compound  symmetry  method  remark  magnetic moment [μB/atom]
V2Ti2BeMgO8  No. 20  r2SCAN+U  -  0.0
LaO4  No. 31  r2SCAN+rVV10  the magnetic order is undecided  0.2
orthorhombic InAgS2  -  r2SCAN  -  0.0
InBiNaF6  No. 216  r2SCAN  -  0.0
Ru3Ti3AsP2  No. 189  r2SCAN+rVV10  -  0.0
InS2  No. 160  rev-vdW-DF2  -  0.0
Sb2SiO5  No. 36  r2SCANh  -  0.0
α1-Cr2P2O7  -  r2SCAN+U  -  0.0